Calculated properties

[DFT (PBEsol)] alpha-berlinite aluminum phosphate, uniaxial [11-20] strain of -4.5%: energy relative to the unstrained structure = 5.111 meV/atom, axial stress under uniaxial loading (tensile positive) = -2.418 GPa
[HSE06@PBE] cubic spinel germanium nitride: calculated electronic band gap = 3.35 eV
[GFN1-xTB (tight binding)] C2Ge5Si (R3m, rhombohedral): density of states N(E) averaged over approximately EF ± 0.2 eV = 0.083 states/eV per atom
[DFT (r2SCAN)] barium aluminum hafnium oxide (BaAl2HfO6) (I-42m, tetragonal): lattice parameter a = 5.313 Å, c lattice constant = 7.564 Å, mass per unit volume = 7.246 g/cm³, nearest-neighbor distance averaged over all atoms = 2.013 Å
[DFT (LDA)] MgAl2 intermetallic (P-3m1, trigonal) (remark: without LO-TO splitting): highest-frequency Γ mode without LO–TO splitting = 284 cm^-1
[GW (G₀W₀@LDA)] tetragonal BiOBr (P4/nmm): calculated minimum direct band gap = 3.684 eV [lab value: smallest direct gap 3.0 eV (293 K, optical absorption)]
[DFT (PBEsol)] scandium vanadium arsenide (ScVAs2) (R-3m, rhombohedral), ε_biax = +0.8% in the (0001) plane: (0001) out-of-plane strain = -0.758 %
[RPBE] rock-salt zirconium nitride, ε_biax = +4.5% in the (110) plane: density of states N(E) averaged over approximately EF ± 0.2 eV = 0.352 states/eV per atom, average vF = 9.442 10⁵ m/s, energy relative to the unstrained structure = 63.91 meV/atom, direction-averaged in-plane stress σip (positive for tension) = 17.72 GPa
[SevenNet-l3i5 (machine-learned potential)] LaFeO2S (P4/mmm): lowest zone-center optical phonon frequency (negative if imaginary) = -178.0 cm^-1
[DFT (LDA)] tungsten molybdenum telluride (WMoTe4) (P-6m2, hexagonal): bulk modulus K = 46 GPa
[DFT (PBE)] lithium germanide (Li3Ge) (Fm-3m, cubic): formation energy from the elements = -0.33 eV atom⁻¹
[DFT (PBE)] SbScSeTe2, atomically thin sheet (remark: doubtful): ionization energy = 5.79 eV